Simulation summary

LDA (VWN) predicts that SSiTe (Ima2, #46) (remark: doubtful: it includes the strain energy of another functional's geometry) has an E_mix (ref. SiS2 and SiTe2, both Ibam) of 30.74 meV per atom.

r2SCAN meta-GGA gives ordered Rb0.5Li0.5Br (Immm, #71) ([100] axis strained uniaxially by +0.75%) a unit-cell edge length a of 4.335 Å, a lattice parameter b of 7.519 Å, a lattice parameter c of 15.53 Å, a density of 3.308 g/cm^3, an average nearest-neighbor distance ⟨dNN⟩ of 2.759 Å and a shortest Br–neighbor distance in the first coordination shell of 2.502 Å.

HSE06 hybrid DFT predicts that AlMg (Cmmm, #65) (keeping the MgZn lattice) (remark: doubtful: the k-mesh, or the interpolation on it, may be too coarse) has a density of states N(E) averaged over approximately EF ± 0.4 eV of 0.313 states/eV per atom.

DFT-LDA gives In2SrF4 (I4/mmm) a bulk modulus B of 40 GPa.

DFT (PBEsol) gives ordered In0.25Al0.75N (P3m1, #156) ((0001) in-plane biaxial strain of +0.8%) a calculated lowest direct bandgap of 1.453 eV.

DFT (PBEsol) gives CdCs2HgSb2 (P-6m2, #187) a shear modulus (VRH average) of 13.76 GPa, a Hill Young's modulus EH of 34.45 GPa, an elastic stiffness coefficient c11 of 60.76 GPa, an elastic stiffness coefficient c12 of 26.10 GPa, an elastic stiffness coefficient c13 of 7.81 GPa and an elastic stiffness coefficient c33 of 27.29 GPa.

MACE-MPA-0 (machine-learned potential) gives CuTi2 (I4/mmm, #139) a minimum optical phonon frequency ω_min at the Γ point (imaginary modes negative) of 164.5 1/cm.

DFT (PBEsol) predicts that BNbW (Cmcm, #63) has a ρ(300 K) of 13 uOhm cm.

DFT-LDA predicts that Al3AsInP3 (Amm2, #38) (remark: doubtful: it includes the strain energy of another functional's geometry) has a heat of formation of -0.5 eV per atom.

PBEsol+D3(BJ) gives BeSe2 (C2/m, #12) (remark: doubtful: it includes the strain energy of another functional's geometry) a heat of formation of -0.2 eV per atom.

DFT-LDA gives CsH4KRb2 (Cmmm, #65) a bulk modulus B of 18 GPa.

GFN1-xTB (tight binding) gives ordered Ge0.7Si0.3 (R3m, #160) a bulk modulus B of 73 GPa.

DFT (PBEsol) predicts that AgCoP (P4/nmm, #129) has a volume per atom of 13 Å³ per atom.

DFT (PBEsol) gives HfMgO6Sc2 (R3, #146) a calculated VBM–CBM gap of 4.6 eV.

vdW-DF-cx gives Mo2Si (P4/nmm) (on the lattice of Ti2Si) a density of states N(E) averaged over approximately EF ± 0.2 eV of 0.764 states/eV per atom.

BLYP predicts that antifluorite CMg2 ((001) in-plane biaxial strain of -1.5%) has a minimum optical phonon frequency ω_min at the Γ point (imaginary modes negative) of 356.0 1/cm, an average ε∞ of 8.243, a n∞ (orientational average) of 2.871 and an optical anisotropy Δn (ne − no) of 0.005.